First-principles data

According to r2SCAN+rVV10, the etch step CHF3(g) → CF2 (near the surface, with no covalent bond to it) + F (on 2 Ga) + H (on 1 O) (CHF3 breaking its C-F bond) on bare β-Ga2O3(010) (1.37 nm² cell) (remark: the surface is metastable, as it has a lower form; charges from the smooth valence density) has a combined Bader charge of the atoms originally in the gas phase, with the products still adsorbed of -0.04 e.